Ag(100) slab, initially bare, with O surface coverage of 24.1 atoms per square nanometre, reaction H2O(g) → O(surface) + H2(g), lateral cell area of 1.33 nm² by rev-vdW-DF2//r²SCAN+rVV10 (remark: r2SCAN+rVV10 missed its lab check; a rebuilt layer, which a real surface needn't reach; the slab may be too thin) → coverage-averaged reaction energy, 0 → this coverage 2.03 eV
wurtzite AlN (space group P63mc), Os on Al's site, charge -2, spin 3/2, about C3v symmetry, nucleus: Al with 4 N at 1.87 to 1.90 Å, 5.22 Å from the atom with the most spin, mean of 6 alike by PBEsol on HSE06 geometries → ²⁷Al quadrupolar coupling constant 2.32 MHz, Voronoi spin population of the atom 0.004 electrons